First-principles data

| Formula | Space group | Case | Functional | Remark | Result |
|---|---|---|---|---|---|
| Na5TbMo4O16 | I41/a | - | DFT-r2SCAN | 4f moments left out | decrease in cell volume on removing the least strongly bound Na atom -5.8 Å^3; M_tot(cell with one Na atom removed) − M_tot(pristine cell) 1 Bohr magnetons |
| orthorhombic In3PTe3(100) slab | Pmn21 | - | HSE06, as a correction to r²SCAN+rVV10 | - | ionization energy (HSE06) 5.06 eV; HSE06 electron affinity of the most stable surface 4.49 eV |
| BaGaN | P4/nmm | - | DFT-HSE06 | - | theoretical band gap 0.00 eV |
| orthorhombic La2Sc2O5 | Imma | - | r²SCAN+rVV10 | - | theoretical density 5.73 g/cm3; formation energy ΔE_cp relative to the most competing phases 86 meV atom⁻¹; atomisation energy per atom 6.99 eV atom⁻¹; density of states at the Fermi energy 0.04 per eV per atom |
| monoclinic ZrSi2O6 | C2/c | Sb_i defect | r²SCAN, against HSE06's band edges | - | position of the defect's donor level below E_CBM 2.18 eV; acceptor charge transition level referenced to the VBM 5.12 eV; depth of the defect's deepest level from the nearer band edge 2.99 eV |
| orthorhombic PtGeS | Pca21 | - | r²SCAN+rVV10 | - | atomic volume 16.9 Å3/atom |
| monoclinic MoP4 | C2/c | - | DFT-PBEsol | - | average surface energy of the equilibrium crystal shape 1.23 J m-2; dominant facet family's share of the equilibrium crystal shape (ECS) area 37 %; Wulff shape flatness 1.005; elongation of the Wulff shape 1.15; sphericity of the Wulff shape 0.91; nanoparticle formation energy (size 5 nm) -0.258 eV atom⁻¹ |
| orthorhombic BaPt2Al | Pmmn | - | DFT-r2SCAN | - | theoretical density 9.70 g/cm3; formation energy ΔE_cp relative to the most competing phases 17 meV atom⁻¹; atomisation energy per atom 5.23 eV atom⁻¹; density of states at the Fermi energy 0.36 per eV per atom |